Within DFT (r2SCAN), CsCl-type BaO (space group Pm-3m) (remark: doubtful) is found to have a hole effective mass mh* harmonically averaged over directions of 0.939 mₑ.

Within vdW-DF3-opt2, cubic K2LiGaF6 (space group Fm-3m) (P = 2.5 GPa) (remark: doubtful) is found to have a hole effective mass mh* harmonically averaged over directions of 2.488 mₑ.

orthorhombic LiAlZr2O6 (space group Pmm2) was studied in DFT (r2SCAN) (remark: doubtful), where its hole effective mass mh* harmonically averaged over directions equals 1.809 mₑ.

Within LDA+U, cubic PbZrO3 (space group Pm-3m) (remark: doubtful) is found to have a hole effective mass mh* harmonically averaged over directions of 1.587 mₑ.